First-principles data

[DD-RSH-CAM] CdSiP2 chalcopyrite, phosphorus vacancy defect (VP) (remark: further charges may be stable): emission linewidth at 300 K for hole capture by the -1 charge state = 0.27 eV
[r2SCAN with HSE06 band edges] Na3AgO2 [Ibam], silver self-interstitial (Ag_i), in the growth that favours it most (remark: further charges may be stable): defect formation energy ΔHD,q (q = +1, EF = EV) = 2.07 eV
[DFT (r2SCAN)] D019 WCo3 [P63/mmc], dilute Sb solute (remark: it replaces W): enthalpy of solution at saturation = 1.20 eV, solute relaxation volume = 3.9 Å³ per solute atom
[DFT (r2SCAN)] α-cristobalite GeO2, self-trapped electron (remark: no self-trapped carrier was found): self-trapping energy EST = 0.00 eV
[r2SCAN+rVV10 with HSE06 band edges] Ba3InSe4Br [I4/mcm], nitrogen atom occupying a selenium lattice site (NSe): trap level Et − Ev (+3/+2) = 0.33 eV, trap depth Ec − Et (+3/+2) = 2.82 eV, trap level Et − Ev (+2/+1) = 0.54 eV, trap depth Ec − Et (+2/+1) = 2.60 eV, trap level Et − Ev (+1/0) = 1.10 eV, trap depth Ec − Et (+1/0) = 2.04 eV
[hybrid DFT (HSE06)] C7H6AgF3N4O3S [P2_1], (100) face, terminated by CO over F, from the bulk band edges: IP = 5.78 eV
[hybrid DFT (HSE06)] CdGa4P4S [R3m], Ga on Cd's site: trap level Et − Ev (+1/-1) = 2.07 eV, trap depth Ec − Et (+1/-1) = 0.29 eV
[r2SCAN+rVV10 with HSE06 band edges] HgCd2Te2Se [Cmc2_1], chromium atom occupying a cadmium lattice site (CrCd), in the growth that favours it most: formation energy with the Fermi level at midgap = 1.30 eV
[DFT (r2SCAN)] NiPt3 [Cmmm], (010) face, terminated by NiPt over 2 Pt: E_vac − EF = 5.24 eV
[r2SCAN with HSE06 band edges] LiNbO3-type ZnSnO3, zinc self-interstitial (Zn_i) (remark: further charges may be stable): trap level Et − Ev (+2/+1) = 3.09 eV, trap depth Ec − Et (+2/+1) = 0.05 eV, trap level Et − Ev (+1/0) = 3.13 eV, trap depth Ec − Et (+1/0) = 0.01 eV
[hybrid DFT (HSE06)] hexagonal BN, carbon–hydrogen defect pair (C_N–H_i): binding energy of the complex (Fermi energy at the valence band edge, energy released on pairing) = 0.50 eV, binding energy of the complex (Fermi energy at mid-gap, energy released on pairing) = 3.00 eV, binding energy of the complex (neutral pair from neutral constituents, energy released on pairing) = 4.18 eV
[DFT (r2SCAN)] MnCo6Al5 [Cmmm], (001) face, terminated by a half-occupied layer of Al over 3 Co: surface energy γ = 2.82 J m⁻²
[DFT (r2SCAN)] cubic perovskite LaCuO3, (221) face, terminated by a half-occupied layer of CuO2 over LaO: outward relaxation of surface Cu atoms relative to the slab center = -0.39 Å, outward relaxation of surface O atoms relative to the slab center = -0.31 Å
[DD-RSH-CAM] ordered Hg0.5Cd0.5Te [Cm], tellurium vacancy defect (VTe), site 2a at 0.44 0 0.81 (remark: further charges may be stable): trap level Et − Ev (+2/0) = 0.64 eV, trap depth Ec − Et (+2/0) = 0.33 eV
[r2SCAN+U] Mn3Fe4V6O24 [P-1], (001) face, terminated by a half-occupied layer of O over Fe: surface energy γ = 0.59 J m⁻²
[r2SCAN+U] Dy2Co(SO4)2(TeO3)2 [P-1], (010) face, terminated by O over O and OTe, from the bulk band edges (remark: 4f levels left out): E_vac − E_CBM = 3.33 eV